DFT results

[r2SCAN + spin-orbit coupling] GaCr2V in #40: μ_orb of V (spins ∥ [−0.82 1 0]) = -0.021 μ_B
[r2SCAN + spin-orbit coupling] GaPt6Co in #123: mL(Co) with spins along the c direction = 0.051 μ_B, local orbital moment on Co for spin quantisation along the a axis = 0.047 μ_B
[r2SCAN + spin-orbit coupling] Pt4RhCo3 in #51: mL(Rh) with spins along the c direction = 0.071 μ_B, local orbital moment on Rh for spin quantisation along the a axis = 0.049 μ_B
[r2SCAN + spin-orbit coupling] FeNi in I41/amd: mL(Fe) with spins along the c direction = 0.047 μ_B, local orbital moment on Fe for spin quantisation along the a axis = 0.057 μ_B
[r2SCAN + spin-orbit coupling] Al2Ir2CoMnHf2 in #115: mL(Hf) with spins along the c direction = -0.009 μ_B, mL(Mn) with spins along the c direction = 0.010 μ_B, mL(Co) with spins along the c direction = 0.049 μ_B, local orbital moment on Hf for spin quantisation along the a axis = -0.016 μ_B, local orbital moment on Mn for spin quantisation along the a axis = 0.012 μ_B
[r2SCAN + spin-orbit coupling] RhMn2Hf3 in #123: local orbital moment on Mn for spin quantisation along the a axis = 0.012 μ_B
[r2SCAN + spin-orbit coupling] Ti3CrAg3S8 in #166: mL(Cr) with spins along the c direction = -0.014 μ_B, local orbital moment on Cr for spin quantisation along the a axis = -0.015 μ_B
[r2SCAN + spin-orbit coupling] NbFe6P4 in P-6m2: Nb orbital magnetic moment (spin quantization axis along [243]) = 0.003 μ_B